First-principles data

At the r2SCAN+rVV10 level, BaCa₂Bi₂ [P-3m1, No. 164] shows a minimum Ca–Bi interatomic distance of 3.18 Å and a minimum Ba–Bi interatomic distance of 3.68 Å.

According to r2SCAN+rVV10, Ba₅Bi₂P [Pnma, No. 62] has a mean Ba Bader volume of 33.4 Å³, a mean Bi Bader volume of 58.6 Å³ and a mean P Bader volume of 43.5 Å³.

According to r2SCAN+rVV10, C₆H₁₀N₈O₈Zn₃ [P2₁/c, No. 14] has a calculated E_gap of 4.69 eV.

According to r2SCAN + SOC, TlHgRhF₆ [P312, No. 149] has a SOC-induced valence-band spin splitting of 160 meV and a spin splitting of the conduction band of 120 meV.